First-principles data

formula	space group	case	method	remark	result	expt.
Mn2Fe3Ni3	#99	-	HSE06	-	calculated E_gap 0.00 eV	-
NbRuCoNi	#47	neutral Nb-site vacancy, 32-atom supercell	r2SCAN	-	DOS near EF (about ±0.4 eV) 0.742 states/eV per atom; electron spin polarization in an energy window around EF -31.67 %; net μ_spin per cell 14.98 μB; maximum local spin moment 1.568 μB	-
W4SnS10	Cm	-	rev-vdW-DF2	doubtful: it includes the strain energy of another functional's geometry	formation enthalpy -0.75 eV/atom	-
MoCuAl4	P4/mmm	W substituting for Mo, 1 in 4	vdW-DF3-opt2	-	DOS near EF (about ±0.4 eV) 0.498 states/eV per atom	-
V2WRh	#123	-	PBEsol	-	minimum optical phonon frequency ω_min at the Γ point (imaginary modes negative) 134.3 cm^-1	-
SrPd2In	#194	-	BEEF-vdW	-	DOS near EF (about ±0.4 eV) 0.471 states/eV per atom	-
iridium(VI) oxide	#167	-	HSE06	-	DOS near EF (about ±0.4 eV) 0.318 states/eV per atom	-
CsCNSe	#62	(010)-oriented surface, slab thickness = 15.9 Å	HSE12	-	CBM depth below vacuum 0.92 eV	-
Pt3SO3	#167	-	SevenNet-l3i5 (machine-learned potential)	-	formation enthalpy -0.33 eV/atom	-
YCu2O4	I41/a	-	PBEsol+DMFT	-	largest local d moment surviving at long times in the paramagnet 0.327 μB; largest instantaneous d-electron local moment 0.864 μB; quasiparticle mass renormalization 2.117	-
GaAlAsSb	R3m	(11-20) surface, 10.4 Å film	PBEsol	-	valence band maximum below the vacuum level 4.86 eV	-
MnB2	P6/mmm	neutral Mn-on-B antisite, 24-atom cell	r2SCAN	-	DOS near EF (about ±0.4 eV) 0.291 states/eV per atom; electron spin polarization in an energy window around EF -2.16 %; net μ_spin per cell 4.082 μB; maximum local spin moment 2.656 μB	-
PtPdNi2	-	(11-20) film, about 8 Å thick	r2SCAN	-	calculated E_gap 0.00 eV	-
ZnTe	Pmmn	(010) surface, 13.2 Å film	HSE06	-	valence band maximum below the vacuum level 5.60 eV	ZnTe (F-43m): ionisation energy 5.79 eV
Ce2YCd9	#71	-	LDA	-	net magnetic moment μ 0.15 μB per atom	-
Y4Al4O11	#6	Ca replacing Y (site 1 of 4), site fraction 1/8	PBEsol	doubtful	calculated maximum gap around the Fermi energy 2.167 eV	-